Simulation summary

Within r²SCAN+rVV10, the potassium silver chromium oxide KAgCrO4 (space group No. 63) is found to have a total magnetic moment per atom of 0.00 μB/atom. Within DFT (r2SCAN), Ca2Pd2Ag (space group Immm) is found to have a total magnetic moment per atom of 0.00 μB/atom.